Relaxed structures from a DFT study of Cl substituting for Si at the coincidence interface of Pnma NiSi(010) with Ta-terminated WC-type TaN(0001)

They can include metastable forms and reference structures, such as a clean host or a free molecule. Learned potentials proposed many of the starting structures, and made any amorphous part.

A periodic cell (ClNi48Si47), relaxed in r2SCAN:
96
Lattice="10.2221 0 0 0 10.034 0 0 0 11.1379" pbc="T T T"
Cl 1.212 0.838 0.485
Si 6.049 0.834 0.472
Si 0.917 4.177 0.486
Si 6.031 4.175 0.478
Si 0.918 7.528 0.485
Si 6.031 7.528 0.478
Ni 7.636 2.511 1.079
Ni 2.568 2.599 1.144
Ni 2.531 5.852 1.068
Ni 7.633 5.851 1.065
Ni 2.567 9.11 1.141
Ni 7.636 9.191 1.079
Ni 5.091 5.851 1.746
Ni 5.093 2.491 1.752
Ni 10.125 2.589 1.801
Ni 10.189 5.853 1.753
Ni 10.124 9.113 1.802
Ni 5.093 9.212 1.752
Si 8.591 4.198 2.347
Si 8.589 7.506 2.347
Si 3.506 0.836 2.385
Si 8.595 0.834 2.35
Si 3.497 4.21 2.365
Si 3.497 7.496 2.362
Si 1.629 2.531 3.304
Si 6.772 2.503 3.273
Si 1.657 5.852 3.261
Si 6.767 5.852 3.267
Si 1.629 9.174 3.302
Si 6.772 9.2 3.273
Ni 0.053 0.837 3.856
Ni 5.178 0.835 3.874
Ni 0.044 4.221 3.879
Ni 5.176 4.184 3.858
Ni 0.044 7.484 3.879
Ni 5.175 7.52 3.858
Ni 2.607 0.833 4.548
Ni 7.723 0.835 4.544
Ni 2.614 4.194 4.548
Ni 7.717 4.18 4.537
Ni 2.613 7.512 4.546
Ni 7.717 7.524 4.537
Si 4.221 2.513 5.12
Si 9.32 2.52 5.113
Si 4.22 5.853 5.134
Si 4.221 9.191 5.12
Si 9.32 9.186 5.112
Si 9.308 5.852 5.157
Si 0.918 0.836 6.056
Si 6.044 0.835 6.061
Si 0.926 4.199 6.053
Si 6.04 4.179 6.056
Si 0.924 7.506 6.052
Si 6.042 7.524 6.056
Ni 2.531 2.526 6.609
Ni 7.642 2.506 6.643
Ni 2.537 5.853 6.645
Ni 7.628 5.851 6.645
Ni 2.53 9.179 6.609
Ni 7.643 9.197 6.643
Ni 5.095 2.511 7.321
Ni 10.186 2.528 7.297
Ni 5.08 5.852 7.32
Ni 10.198 5.852 7.334
Ni 5.096 9.192 7.321
Ni 10.186 9.176 7.297
Si 3.507 0.836 7.842
Si 8.601 0.836 7.894
Si 3.482 4.179 7.907
Si 8.592 4.182 7.909
Si 3.483 7.526 7.907
Si 8.591 7.521 7.909
Si 1.661 2.514 8.771
Si 6.774 2.511 8.845
Si 6.76 5.852 8.824
Si 1.66 9.19 8.77
Si 6.774 9.192 8.846
Si 1.661 5.852 8.851
Ni 0.005 0.836 9.387
Ni 5.184 0.834 9.423
Ni 0.06 4.179 9.416
Ni 5.167 4.19 9.418
Ni 0.059 7.526 9.416
Ni 5.168 7.513 9.418
Ni 2.664 0.833 9.94
Ni 7.747 0.836 10.112
Ni 2.607 4.156 10.102
Ni 7.717 4.203 10.103
Ni 2.608 7.549 10.102
Ni 7.717 7.501 10.104
Si 4.229 2.518 10.689
Si 9.274 2.552 10.671
Si 4.197 5.851 10.685
Si 9.339 5.852 10.697
Si 4.232 9.185 10.69
Si 9.275 9.154 10.671

A periodic cell (ClN57Ni72Si71Ta76), relaxed in r2SCAN with the first 58 atoms held:
277
Lattice="5.1101 5.5699 0 -15.3303 11.1397 0 -0.7997 1.3897 23.2833" pbc="T T T"
Ni -5.706 10.782 0.133
Si 3.203 4.311 0.188
Ni 1.537 6.147 0.25
Si -11.714 9.911 0.244
Ni -13.407 11.469 0.21
Si -9.02 13.521 0.212
Ni -1.057 0.913 0.331
Si 0.641 2.353 0.281
Si -1.726 4.547 0.31
Si -9.802 7.371 0.289
Si -7.123 8.72 0.261
Ni -8.191 11.133 0.304
Ni -10.764 12.067 0.304
Ni -5.947 6.6 0.428
Ni -0.877 6.773 0.406
Si -4.217 8.342 0.368
Si -1.801 9.191 0.352
Ni -3.2 11.145 0.428
Ni -3.438 6.082 0.469
Si 0.846 8.458 0.471
N -1.903 2.437 19.924
N 2.139 5.364 19.903
N 0.242 7.666 19.917
N -12.416 11.509 19.925
N -9.488 11.824 19.906
N -6.497 12.125 19.926
N -14.309 13.854 19.919
N -11.359 14.149 19.904
N -8.415 14.457 19.9
N -10.294 16.795 19.917
N -3.801 4.75 19.964
N -0.84 5.051 19.951
N -5.695 7.109 19.98
N -2.747 7.384 19.996
N -10.554 9.184 19.959
N -7.588 9.476 19.951
N -4.634 9.766 19.971
N -1.7 10.045 20.001
N -3.565 12.411 19.983
Ta 1.862 7.042 21.324
Ta -7.904 11.197 21.326
Ta -9.766 13.466 21.331
Ta -0.34 1.745 21.382
Ta 0.819 4.392 21.363
Ta -4.139 6.348 21.449
Ta -1.116 6.737 21.421
Ta -5.986 8.781 21.414
Ta -0.087 9.301 21.376
Ta -4.951 11.445 21.409
Ta -12.706 13.131 21.354
Ta -6.839 13.784 21.362
Ta -11.604 15.769 21.408
Ta -8.736 16.132 21.385
Ta -2.147 4.115 21.474
Ta -7.13 6.185 21.466
Ta -8.928 8.512 21.467
Ta -3.072 9.076 21.471
Ta -10.824 10.837 21.452
Ni -10.797 14.222 1.748
Si -9.953 16.372 1.748
Si -7.117 12.454 1.804
Si -12.505 12.718 1.823
Ni -0.779 3.143 1.947
Ni 1.776 3.715 1.893
Si 0.143 5.338 1.933
Si -9.834 10.745 1.91
Ni -8.21 14.827 1.854
Si 2.618 7.207 1.957
Ni -10.755 8.616 1.968
Ni -3.251 3.888 2.149
Si -4.977 5.374 2.1
Si -7.446 6.952 2.128
Ni -5.742 8.592 2.129
Si -2.355 7.143 2.162
Ni -0.654 8.693 2.221
Ni -8.211 9.201 2.198
Si -4.834 10.776 2.182
Ni -3.18 9.291 2.262
Si 3.482 4.316 3.448
Ni -0.755 0.94 3.453
Ni -13.481 11.397 3.495
Ni -10.889 12.097 3.471
Si -9.191 13.586 3.484
Si 0.934 2.442 3.555
Ni 1.793 5.856 3.628
Si -11.769 9.904 3.559
Ni -8.329 11.404 3.619
Si -1.598 4.39 3.712
Si -9.267 7.968 3.723
Ni -3.312 5.869 3.816
Ni -0.737 6.556 3.753
Si 0.944 8.072 3.785
Si -6.671 9.844 3.802
Ni -5.827 12.05 3.758
Ni -5.861 6.519 3.884
Si -4.201 8.041 3.865
Si -1.588 9.911 3.88
Ni -3.295 11.373 3.862
Si -12.506 12.676 5.14
Ni -10.839 14.201 5.111
Si -9.982 16.392 5.126
Ni 1.938 3.713 5.24
Si 2.821 7.129 5.234
Si -9.994 10.825 5.213
Ni -8.29 14.873 5.187
Ni -0.609 3.061 5.263
Si 0.26 5.243 5.335
Ni -10.869 8.625 5.305
Si -7.444 12.689 5.295
Ni -3.178 3.749 5.422
Ni -8.328 9.283 5.361
Si -4.883 5.245 5.516
Si -7.464 7.104 5.514
Si -2.315 7.118 5.472
Ni -0.631 8.626 5.512
Ni -3.212 9.28 5.533
Si -4.918 10.779 5.479
Ni -5.771 8.61 5.561
Ni -0.693 0.953 6.828
Ni -13.466 11.414 6.795
Si -9.274 13.622 6.828
Si -11.731 15.447 6.826
Ni 1.907 5.837 6.894
Si -11.777 9.903 6.933
Ni -8.458 11.416 6.928
Ni -10.959 12.098 6.879
Si 0.985 2.463 6.953
Si -1.519 4.332 6.996
Si -9.359 8.008 7.033
Ni -3.236 5.813 7.12
Ni -0.632 6.485 7.073
Si 1.034 8.02 7.107
Ni -3.326 11.369 7.148
Ni -5.923 12.082 7.075
Ni -5.854 6.506 7.193
Si -4.143 8.011 7.244
Si -6.825 9.878 7.158
Si -1.62 9.874 7.212
Si -9.951 16.434 8.426
Ni 2.121 3.712 8.45
Ni -10.756 14.183 8.503
Ni -8.283 14.906 8.463
Ni -0.581 3.094 8.556
Si 2.924 6.992 8.589
Si -10.015 10.914 8.605
Si -12.53 12.646 8.562
Si -7.622 12.721 8.612
Ni -3.091 3.731 8.726
Si 0.476 5.184 8.703
Ni -8.454 9.197 8.68
Si -4.85 5.222 8.812
Si -2.171 6.964 8.769
Si -7.524 7.098 8.831
Ni -10.989 8.639 8.751
Ni -5.832 8.625 8.806
Ni -0.541 8.582 8.783
Si -4.953 10.875 8.752
Ni -3.209 9.283 8.901
Ni -13.599 11.311 10.127
Si -1.314 4.58 10.382
Ni 2.247 5.538 10.399
Ni -3.276 5.677 10.425
Ni -5.874 6.55 10.443
Ni -11.114 12.145 10.357
Si -11.861 14.621 10.415
Si -9.404 14.699 10.442
Ni 0.009 6.498 10.465
Si -9.765 7.683 10.5
Si -11.988 9.878 10.51
Ni -6.478 11.967 10.508
Ni -1.99 2.369 10.616
Si 4.454 5.982 10.56
Si -4.225 7.959 10.598
Si -7.298 9.696 10.607
Si -1.458 10.011 10.633
Ni -3.213 11.518 10.584
Si -8.798 12.191 10.636
Si 0.941 8.644 10.663
Ni -9.679 9.965 10.692
Ni -2.014 7.873 10.781
Ni -5.042 9.979 10.759
Cl 0.966 2.762 11.087
Ta -12.675 13.178 12.649
Ta -2.324 4.084 12.734
Ta 0.695 4.466 12.708
Ta 1.745 7.011 12.705
Ta -13.784 10.509 12.666
Ta -9.739 13.486 12.712
Ta -6.703 13.796 12.67
Ta -11.68 15.838 12.736
Ta -0.416 1.751 12.763
Ta -7.032 6.13 12.797
Ta -4.102 6.437 12.785
Ta -1.189 6.665 12.773
Ta -8.812 8.51 12.773
Ta -5.96 8.756 12.775
Ta -3.07 9.169 12.762
Ta -0.139 9.375 12.813
Ta -10.786 10.903 12.766
Ta -7.825 11.161 12.779
Ta -4.903 11.486 12.772
N -12.423 11.517 14.149
N -1.973 2.415 14.183
N 1 2.736 14.169
N -3.861 4.777 14.249
N -0.9 5.046 14.206
N 2.07 5.36 14.172
N -8.639 6.838 14.241
N -2.772 7.426 14.222
N 0.171 7.689 14.209
N -10.506 9.191 14.181
N -7.537 9.479 14.239
N -4.643 9.782 14.226
N -9.434 11.824 14.209
N -6.477 12.13 14.209
N -11.365 14.157 14.155
N -8.36 14.462 14.158
N -10.287 16.799 14.171
N -5.692 7.117 14.254
N -1.707 10.065 14.263
Ta -0.337 1.743 15.608
Ta -2.232 4.081 15.631
Ta 0.732 4.378 15.603
Ta -1.157 6.72 15.645
Ta 1.804 7.016 15.614
Ta -8.924 8.502 15.646
Ta -10.812 10.844 15.617
Ta -7.846 11.144 15.637
Ta -12.709 13.18 15.581
Ta -9.735 13.484 15.6
Ta -6.771 13.784 15.602
Ta -11.632 15.815 15.601
Ta -8.666 16.118 15.589
Ta -7.057 6.151 15.678
Ta -4.105 6.435 15.667
Ta -5.974 8.79 15.663
Ta -3.032 9.077 15.665
Ta -0.078 9.361 15.663
Ta -4.894 11.435 15.653
N 2.091 5.354 17.045
N -12.43 11.521 17.04
N -14.312 13.862 17.039
N -11.355 14.156 17.033
N -8.391 14.461 17.037
N -10.277 16.792 17.043
N -1.943 2.428 17.059
N -3.829 4.767 17.1
N -0.872 5.058 17.075
N -5.705 7.12 17.115
N -2.756 7.41 17.108
N 0.202 7.699 17.08
N -10.544 9.185 17.066
N -7.583 9.475 17.089
N -4.627 9.764 17.104
N -1.679 10.049 17.116
N -9.469 11.819 17.055
N -6.504 12.123 17.07
N -3.549 12.41 17.105
Ta -0.328 1.745 18.492
Ta -2.209 4.084 18.532
Ta 0.752 4.379 18.497
Ta -1.139 6.717 18.532
Ta 1.829 7.017 18.49
Ta -8.936 8.5 18.541
Ta -5.978 8.782 18.546
Ta -0.062 9.355 18.536
Ta -10.823 10.837 18.513
Ta -7.861 11.136 18.502
Ta -4.902 11.428 18.537
Ta -12.704 13.178 18.481
Ta -9.748 13.479 18.477
Ta -6.785 13.78 18.503
Ta -11.626 15.816 18.489
Ta -8.668 16.113 18.49
Ta -7.057 6.142 18.565
Ta -4.096 6.426 18.558
Ta -3.021 9.067 18.564

A periodic cell (ClN57Ni72Si71Ta76), relaxed in r2SCAN with the first 58 atoms held:
277
Lattice="5.1101 5.5699 0 -15.3303 11.1397 0 -0.7997 1.3897 23.2833" pbc="T T T"
Ni -5.706 10.782 0.133
Si 3.203 4.311 0.188
Ni 1.537 6.147 0.25
Si -11.714 9.911 0.244
Ni -13.407 11.469 0.21
Si -9.02 13.521 0.212
Ni -1.057 0.913 0.331
Si 0.641 2.353 0.281
Si -1.726 4.547 0.31
Si -9.802 7.371 0.289
Si -7.123 8.72 0.261
Ni -8.191 11.133 0.304
Ni -10.764 12.067 0.304
Ni -5.947 6.6 0.428
Ni -0.877 6.773 0.406
Si -4.217 8.342 0.368
Si -1.801 9.191 0.352
Ni -3.2 11.145 0.428
Ni -3.438 6.082 0.469
Si 0.846 8.458 0.471
N -1.903 2.437 19.924
N 2.139 5.364 19.903
N 0.242 7.666 19.917
N -12.416 11.509 19.925
N -9.488 11.824 19.906
N -6.497 12.125 19.926
N -14.309 13.854 19.919
N -11.359 14.149 19.904
N -8.415 14.457 19.9
N -10.294 16.795 19.917
N -3.801 4.75 19.964
N -0.84 5.051 19.951
N -5.695 7.109 19.98
N -2.747 7.384 19.996
N -10.554 9.184 19.959
N -7.588 9.476 19.951
N -4.634 9.766 19.971
N -1.7 10.045 20.001
N -3.565 12.411 19.983
Ta 1.862 7.042 21.324
Ta -7.904 11.197 21.326
Ta -9.766 13.466 21.331
Ta -0.34 1.745 21.382
Ta 0.819 4.392 21.363
Ta -4.139 6.348 21.449
Ta -1.116 6.737 21.421
Ta -5.986 8.781 21.414
Ta -0.087 9.301 21.376
Ta -4.951 11.445 21.409
Ta -12.706 13.131 21.354
Ta -6.839 13.784 21.362
Ta -11.604 15.769 21.408
Ta -8.736 16.132 21.385
Ta -2.147 4.115 21.474
Ta -7.13 6.185 21.466
Ta -8.928 8.512 21.467
Ta -3.072 9.076 21.471
Ta -10.824 10.837 21.452
Ni -10.804 14.222 1.743
Si -7.148 12.465 1.814
Si -12.508 12.714 1.826
Si -9.961 16.373 1.752
Ni 1.772 3.718 1.896
Si 0.134 5.342 1.934
Si -9.852 10.752 1.918
Ni -8.222 14.827 1.86
Ni -0.783 3.148 1.951
Si 2.615 7.217 1.953
Ni -10.775 8.62 1.969
Ni -3.254 3.896 2.147
Si -4.982 5.378 2.101
Si -7.468 6.957 2.121
Ni -5.763 8.601 2.126
Si -2.367 7.15 2.163
Ni -0.661 8.697 2.225
Ni -8.236 9.2 2.191
Si -4.858 10.784 2.186
Ni -3.199 9.299 2.257
Si 3.484 4.316 3.448
Ni -0.769 0.94 3.456
Si 0.915 2.442 3.546
Ni -13.5 11.4 3.504
Ni -10.912 12.1 3.491
Si -9.224 13.601 3.499
Ni 1.787 5.87 3.613
Si -11.795 9.902 3.569
Ni -8.36 11.412 3.629
Si -1.611 4.405 3.718
Si -9.302 7.982 3.729
Ni -3.33 5.876 3.821
Ni -0.747 6.569 3.751
Si 0.941 8.086 3.792
Si -6.708 9.851 3.797
Ni -5.862 12.063 3.76
Ni -5.889 6.533 3.87
Si -4.23 8.05 3.853
Si -1.615 9.931 3.865
Ni -3.328 11.385 3.857
Si -10.01 16.384 5.13
Ni 1.928 3.734 5.192
Si 2.817 7.143 5.236
Si -10.028 10.829 5.226
Si -12.54 12.686 5.153
Ni -10.869 14.204 5.15
Ni -8.325 14.876 5.214
Ni -0.619 3.087 5.265
Si 0.254 5.272 5.34
Ni -10.911 8.632 5.322
Si -7.488 12.696 5.311
Ni -3.192 3.758 5.447
Ni -8.366 9.291 5.372
Si -4.922 5.251 5.501
Si -7.501 7.114 5.506
Si -2.345 7.146 5.451
Ni -0.662 8.646 5.487
Ni -3.254 9.299 5.514
Si -4.964 10.793 5.475
Ni -5.812 8.622 5.552
Ni -0.689 0.956 6.803
Ni -13.507 11.427 6.823
Si 0.978 2.496 6.901
Ni 1.912 5.85 6.905
Ni -8.503 11.428 6.943
Ni -10.999 12.104 6.886
Si -9.335 13.648 6.884
Si -11.806 15.421 6.884
Si -1.489 4.39 7.012
Si -9.404 8.013 7.041
Si -11.83 9.901 6.958
Ni -3.28 5.832 7.067
Ni -0.687 6.542 7.066
Si 0.994 8.018 7.094
Ni -3.376 11.376 7.135
Ni -5.97 12.092 7.084
Ni -5.906 6.515 7.178
Si -4.195 8.019 7.218
Si -6.867 9.887 7.158
Si -1.675 9.876 7.192
Si -10.031 16.431 8.43
Ni -8.347 14.938 8.53
Ni -0.469 3.168 8.55
Ni 1.973 3.705 8.59
Ni -3.066 3.751 8.573
Si 2.983 7.093 8.564
Si -10.061 10.899 8.612
Si -12.57 12.637 8.564
Si -7.669 12.732 8.625
Ni -10.862 14.194 8.601
Si 0.547 5.444 8.712
Si -2.321 6.996 8.738
Ni -8.491 9.201 8.681
Si -4.896 5.185 8.753
Si -7.574 7.094 8.822
Ni -11.046 8.643 8.778
Ni -5.885 8.624 8.806
Ni -0.623 8.593 8.75
Si -4.999 10.882 8.752
Ni -3.281 9.283 8.884
Ni -13.671 11.446 10.165
Si 0.844 2.493 10.416
Ni -3.484 5.622 10.433
Ni 2.222 5.593 10.438
Ni -5.949 6.527 10.42
Ni -11.12 12.135 10.361
Si -9.799 7.681 10.507
Si -12.06 9.926 10.523
Ni -6.508 11.969 10.511
Si -12.11 14.57 10.509
Si -9.505 14.707 10.487
Ni -1.713 2.341 10.617
Si -3.773 3.275 10.612
Si 4.47 5.929 10.586
Ni 0.177 6.99 10.576
Si -4.306 7.947 10.586
Si -7.339 9.697 10.61
Si -1.567 9.988 10.582
Ni -3.264 11.52 10.582
Si -8.828 12.165 10.643
Ni -9.728 9.943 10.7
Ni -2.113 7.846 10.764
Ni -5.085 9.977 10.76
Cl -0.867 4.996 11.091
Ta -12.709 13.149 12.639
Ta 0.811 4.363 12.702
Ta 1.83 7.006 12.701
Ta -0.098 9.343 12.722
Ta -13.783 10.508 12.69
Ta -9.735 13.464 12.733
Ta -6.706 13.797 12.669
Ta -11.624 15.812 12.748
Ta -0.322 1.736 12.769
Ta -2.28 4.062 12.755
Ta -7.034 6.112 12.782
Ta -4.096 6.454 12.773
Ta -1.16 6.715 12.817
Ta -8.82 8.504 12.775
Ta -5.97 8.752 12.776
Ta -3.074 9.162 12.753
Ta -10.797 10.899 12.772
Ta -7.832 11.158 12.784
Ta -4.905 11.48 12.774
N -1.929 2.417 14.187
N 1.04 2.721 14.178
N -3.833 4.767 14.208
N -0.854 5.045 14.198
N 2.108 5.356 14.169
N -8.633 6.83 14.239
N -5.683 7.11 14.244
N -2.749 7.423 14.221
N 0.206 7.692 14.2
N -10.503 9.181 14.185
N -7.537 9.471 14.24
N -4.64 9.777 14.222
N -1.678 10.052 14.231
N -12.416 11.5 14.171
N -9.432 11.811 14.219
N -6.475 12.124 14.208
N -11.351 14.139 14.167
N -8.354 14.45 14.167
N -10.259 16.782 14.196
Ta -0.319 1.739 15.618
Ta -2.208 4.08 15.628
Ta 0.754 4.375 15.602
Ta -1.135 6.721 15.647
Ta 1.827 7.015 15.609
Ta -8.917 8.492 15.647
Ta -0.06 9.359 15.636
Ta -10.804 10.833 15.625
Ta -7.839 11.135 15.639
Ta -12.692 13.17 15.592
Ta -9.728 13.472 15.61
Ta -6.763 13.774 15.606
Ta -11.616 15.807 15.61
Ta -8.655 16.107 15.602
Ta -7.044 6.142 15.667
Ta -4.089 6.429 15.655
Ta -5.965 8.782 15.66
Ta -3.016 9.072 15.656
Ta -4.886 11.427 15.652
N 2.103 5.354 17.045
N -12.421 11.514 17.049
N -14.3 13.86 17.047
N -11.347 14.15 17.041
N -8.383 14.453 17.046
N -1.93 2.427 17.058
N -3.818 4.764 17.088
N -0.858 5.058 17.071
N -5.696 7.114 17.108
N -2.745 7.407 17.102
N 0.217 7.701 17.073
N -10.536 9.177 17.07
N -7.575 9.467 17.089
N -4.617 9.758 17.101
N -1.667 10.044 17.106
N -9.462 11.811 17.061
N -6.497 12.115 17.072
N -3.541 12.402 17.102
N -10.267 16.788 17.05
Ta -0.323 1.745 18.496
Ta -2.203 4.085 18.53
Ta 0.758 4.379 18.497
Ta -1.132 6.717 18.53
Ta 1.835 7.018 18.489
Ta -8.931 8.495 18.541
Ta -5.973 8.778 18.544
Ta -0.055 9.355 18.528
Ta -10.819 10.833 18.517
Ta -7.857 11.131 18.503
Ta -4.897 11.424 18.536
Ta -12.7 13.176 18.485
Ta -9.744 13.475 18.48
Ta -6.781 13.775 18.505
Ta -11.622 15.814 18.493
Ta -8.664 16.11 18.495
Ta -7.051 6.138 18.56
Ta -4.091 6.424 18.553
Ta -3.015 9.065 18.56

A periodic cell (ClN57Ni72Si71Ta76), relaxed in r2SCAN with the first 58 atoms held:
277
Lattice="5.1101 5.5699 0 -15.3303 11.1397 0 -0.7997 1.3897 23.2833" pbc="T T T"
Ni -5.706 10.782 0.133
Si 3.203 4.311 0.188
Ni 1.537 6.147 0.25
Si -11.714 9.911 0.244
Ni -13.407 11.469 0.21
Si -9.02 13.521 0.212
Ni -1.057 0.913 0.331
Si 0.641 2.353 0.281
Si -1.726 4.547 0.31
Si -9.802 7.371 0.289
Si -7.123 8.72 0.261
Ni -8.191 11.133 0.304
Ni -10.764 12.067 0.304
Ni -5.947 6.6 0.428
Ni -0.877 6.773 0.406
Si -4.217 8.342 0.368
Si -1.801 9.191 0.352
Ni -3.2 11.145 0.428
Ni -3.438 6.082 0.469
Si 0.846 8.458 0.471
N -1.903 2.437 19.924
N 2.139 5.364 19.903
N 0.242 7.666 19.917
N -12.416 11.509 19.925
N -9.488 11.824 19.906
N -6.497 12.125 19.926
N -14.309 13.854 19.919
N -11.359 14.149 19.904
N -8.415 14.457 19.9
N -10.294 16.795 19.917
N -3.801 4.75 19.964
N -0.84 5.051 19.951
N -5.695 7.109 19.98
N -2.747 7.384 19.996
N -10.554 9.184 19.959
N -7.588 9.476 19.951
N -4.634 9.766 19.971
N -1.7 10.045 20.001
N -3.565 12.411 19.983
Ta 1.862 7.042 21.324
Ta -7.904 11.197 21.326
Ta -9.766 13.466 21.331
Ta -0.34 1.745 21.382
Ta 0.819 4.392 21.363
Ta -4.139 6.348 21.449
Ta -1.116 6.737 21.421
Ta -5.986 8.781 21.414
Ta -0.087 9.301 21.376
Ta -4.951 11.445 21.409
Ta -12.706 13.131 21.354
Ta -6.839 13.784 21.362
Ta -11.604 15.769 21.408
Ta -8.736 16.132 21.385
Ta -2.147 4.115 21.474
Ta -7.13 6.185 21.466
Ta -8.928 8.512 21.467
Ta -3.072 9.076 21.471
Ta -10.824 10.837 21.452
Ni -10.792 14.226 1.748
Si -9.951 16.377 1.749
Si -7.058 12.433 1.769
Si -12.499 12.723 1.819
Ni -8.211 14.838 1.847
Ni -0.773 3.149 1.942
Ni 1.782 3.726 1.891
Si 0.146 5.346 1.935
Si -9.834 10.747 1.908
Si 2.621 7.217 1.952
Ni -10.748 8.621 1.972
Ni -3.241 3.892 2.146
Si -4.969 5.372 2.097
Si -7.436 6.952 2.124
Ni -5.729 8.585 2.127
Si -2.34 7.138 2.164
Ni -0.641 8.688 2.222
Ni -8.199 9.206 2.194
Si -4.816 10.766 2.174
Ni -3.163 9.287 2.259
Ni -0.749 0.949 3.45
Si 3.498 4.328 3.447
Si 0.931 2.459 3.546
Si -11.777 9.917 3.546
Ni -13.483 11.415 3.495
Ni -10.88 12.109 3.474
Si -9.189 13.603 3.485
Ni 1.81 5.873 3.626
Ni -8.301 11.412 3.576
Si -1.581 4.396 3.712
Si -9.239 7.956 3.709
Ni -3.297 5.868 3.818
Ni -0.718 6.561 3.762
Si 0.969 8.08 3.793
Si -6.648 9.844 3.792
Ni -5.803 12.044 3.751
Ni -5.841 6.517 3.878
Si -4.18 8.038 3.859
Si -1.568 9.91 3.877
Ni -3.275 11.367 3.856
Si -12.516 12.718 5.119
Ni -10.836 14.226 5.129
Si -9.991 16.411 5.139
Ni 1.952 3.747 5.216
Si -9.95 10.814 5.164
Ni -8.288 14.892 5.192
Ni -0.592 3.074 5.268
Si 0.288 5.269 5.349
Si 2.861 7.125 5.258
Ni -10.845 8.625 5.265
Ni -8.296 9.272 5.341
Si -7.434 12.704 5.25
Ni -3.148 3.757 5.431
Si -4.863 5.247 5.518
Si -7.434 7.089 5.511
Si -2.295 7.123 5.468
Ni -5.746 8.6 5.548
Ni -0.606 8.638 5.508
Ni -3.185 9.275 5.534
Si -4.884 10.767 5.464
Si -11.779 9.959 6.828
Ni -13.477 11.468 6.78
Ni -10.938 12.119 6.785
Si -9.253 13.603 6.822
Ni -0.649 0.953 6.89
Si 0.986 2.517 6.939
Ni 1.943 5.858 6.936
Ni -8.411 11.412 6.871
Si -11.753 15.457 6.861
Si -1.466 4.365 6.999
Si -9.316 7.997 7.006
Ni -5.89 12.086 7.032
Ni -3.214 5.815 7.12
Ni -0.613 6.536 7.061
Si 1.075 8.044 7.12
Si -6.787 9.88 7.129
Ni -3.3 11.359 7.15
Ni -5.832 6.495 7.209
Si -4.138 8.015 7.237
Si -1.585 9.858 7.235
Ni -8.218 14.912 8.325
Ni -10.788 14.196 8.441
Si -9.95 10.941 8.497
Si -12.477 12.669 8.47
Si -9.882 16.366 8.502
Ni 2.039 3.705 8.578
Si 3.007 7.043 8.621
Ni -10.947 8.689 8.6
Si -7.545 12.716 8.573
Ni -0.48 3.221 8.659
Ni -2.991 3.731 8.716
Si 0.52 5.38 8.746
Si -2.195 7.03 8.73
Ni -8.428 9.228 8.654
Si -4.952 10.885 8.749
Si -4.797 5.21 8.829
Si -7.525 7.103 8.829
Ni -5.835 8.626 8.796
Ni -0.481 8.576 8.815
Ni -3.207 9.279 8.899
Si -11.935 10.344 9.952
Ni -10.921 12.318 10.257
Ni 2.358 5.528 10.437
Ni -3.196 5.642 10.434
Ni -5.867 6.539 10.438
Si 0.873 2.926 10.538
Si -1.114 4.69 10.534
Si -9.846 7.614 10.49
Si -8.772 11.879 10.543
Ni -6.525 11.892 10.546
Ni -13.396 12.009 10.51
Si -11.822 14.508 10.471
Ni 0.17 6.654 10.602
Si -4.215 7.941 10.585
Si -7.333 9.626 10.621
Si -1.471 9.999 10.617
Ni -3.221 11.506 10.559
Si -10.67 17.106 10.596
Ni -1.728 2.391 10.658
Si 1.164 8.758 10.675
Ni -9.834 9.835 10.659
Ni -2.006 7.848 10.776
Ni -5.053 9.953 10.751
Cl -8.513 14.485 11.078
Ta 0.7 4.44 12.691
Ta 1.792 7.005 12.72
Ta -10.854 10.895 12.709
Ta -12.762 13.221 12.699
Ta -9.851 13.447 12.72
Ta -6.737 13.777 12.662
Ta -11.694 15.857 12.737
Ta -0.347 1.795 12.789
Ta -2.317 4.087 12.771
Ta -7.043 6.111 12.784
Ta -4.113 6.426 12.779
Ta -1.202 6.641 12.784
Ta -8.86 8.495 12.764
Ta -5.975 8.739 12.768
Ta -3.078 9.154 12.753
Ta -0.134 9.333 12.781
Ta -13.865 10.59 12.758
Ta -7.859 11.119 12.79
Ta -4.917 11.463 12.764
N -1.954 2.421 14.205
N 1.007 2.746 14.2
N -3.865 4.766 14.24
N -0.9 5.047 14.222
N 2.073 5.375 14.193
N -8.655 6.828 14.234
N -5.702 7.106 14.246
N -2.779 7.418 14.217
N 0.176 7.676 14.206
N -10.537 9.187 14.155
N -7.559 9.462 14.233
N -4.656 9.769 14.221
N -1.705 10.051 14.245
N -12.468 11.529 14.162
N -9.491 11.821 14.182
N -6.505 12.136 14.185
N -11.376 14.166 14.18
N -8.4 14.448 14.165
N -10.294 16.807 14.196
Ta -0.343 1.751 15.629
Ta -2.236 4.083 15.644
Ta 0.73 4.387 15.616
Ta -1.162 6.721 15.648
Ta 1.802 7.021 15.62
Ta -8.94 8.494 15.64
Ta -10.832 10.838 15.606
Ta -7.864 11.137 15.631
Ta -4.908 11.428 15.646
Ta -12.716 13.186 15.607
Ta -9.753 13.478 15.601
Ta -6.79 13.778 15.595
Ta -11.641 15.821 15.615
Ta -8.679 16.114 15.608
Ta -7.067 6.143 15.669
Ta -4.113 6.43 15.662
Ta -5.986 8.784 15.658
Ta -3.039 9.071 15.658
Ta -0.084 9.357 15.653
N -12.433 11.517 17.047
N -9.481 11.813 17.048
N -11.361 14.158 17.044
N -8.399 14.454 17.039
N -1.946 2.431 17.068
N -3.836 4.767 17.098
N -0.874 5.062 17.081
N 2.087 5.358 17.052
N -5.714 7.116 17.109
N -2.763 7.409 17.105
N 0.198 7.701 17.081
N -10.555 9.181 17.057
N -7.593 9.469 17.082
N -4.635 9.761 17.098
N -1.685 10.047 17.11
N -6.516 12.118 17.062
N -3.559 12.405 17.097
N -14.316 13.867 17.055
N -10.284 16.793 17.056
Ta -0.331 1.747 18.502
Ta -2.212 4.086 18.537
Ta 0.748 4.381 18.504
Ta -1.142 6.719 18.534
Ta 1.826 7.019 18.494
Ta -8.94 8.497 18.538
Ta -5.983 8.78 18.543
Ta -0.066 9.356 18.534
Ta -10.826 10.834 18.512
Ta -7.866 11.132 18.499
Ta -4.906 11.426 18.534
Ta -12.707 13.178 18.489
Ta -9.752 13.476 18.479
Ta -6.788 13.776 18.5
Ta -11.629 15.817 18.497
Ta -8.671 16.111 18.496
Ta -7.061 6.14 18.562
Ta -4.1 6.426 18.557
Ta -3.025 9.067 18.562
